Compound  Symmetry  Case  Functional  Result
IrAsS4  C2/m  temp. 300 K  r2SCAN+rVV10  median v_g (heat carriers, lowest-κ direction) 1.1 km s⁻¹; κ-weighted median phonon lifetime for transport along the least conductive direction 84 ps
ZnIn2O4  Pnma  at 300 K  r²SCAN  median v_g (heat carriers, lowest-κ direction) 1.7 km s⁻¹; κ-weighted median phonon lifetime for transport along the least conductive direction 13 ps
AgAl3As2Se2  P-4m2  temp. 600 K  r²SCAN  median speed of the phonons responsible for heat conduction along the easiest heat-flow direction 1.6 km s⁻¹; median heat-carrier lifetime in the most thermally conductive direction 2.5 ps
hexagonal GaTe  P63/mmc  temp. 600 K  r2SCAN+rVV10  median speed of the phonons responsible for heat conduction along the easiest heat-flow direction 1.5 km s⁻¹; median heat-carrier lifetime in the most thermally conductive direction 24 ps
Sc4OsCl4  C2/c  temp. 300 K  r²SCAN  median v_g (heat carriers, lowest-κ direction) 1.8 km s⁻¹; κ-weighted median phonon lifetime for transport along the least conductive direction 11 ps
Ca5Ge2P6  Pbam  temp. 300 K  r²SCAN  median speed of the phonons responsible for heat conduction along the easiest heat-flow direction 2.1 km s⁻¹; median heat-carrier lifetime in the most thermally conductive direction 5.1 ps
BiScO4  Cmmm  temp. 600 K  r²SCAN  median speed of the phonons responsible for heat conduction along the easiest heat-flow direction 3.0 km s⁻¹; median heat-carrier lifetime in the most thermally conductive direction 4.6 ps
BaMn2O4  P21/m  temp. 300 K  r2SCAN+U  median speed of the phonons responsible for heat conduction along the easiest heat-flow direction 3.2 km s⁻¹; median heat-carrier lifetime in the most thermally conductive direction 2.0 ps
KYbSiS4  P21  temp. 300 K  r²SCAN  median speed of the phonons responsible for heat conduction along the easiest heat-flow direction 1.8 km s⁻¹; median heat-carrier lifetime in the most thermally conductive direction 8.2 ps
alpha-Ta2C  P-3m1  at 300 K  r²SCAN  median v_g (heat carriers, lowest-κ direction) 1.3 km s⁻¹; κ-weighted median phonon lifetime for transport along the least conductive direction 120 ps
SmBi2O4Cl  P4/mmm  at 600 K  r²SCAN  median v_g (heat carriers, lowest-κ direction) 1.1 km s⁻¹; κ-weighted median phonon lifetime for transport along the least conductive direction 11 ps
TiP2S6  Fdd2  temp. 300 K  r²SCAN  median v_g (heat carriers, lowest-κ direction) 1.3 km s⁻¹; κ-weighted median phonon lifetime for transport along the least conductive direction 17 ps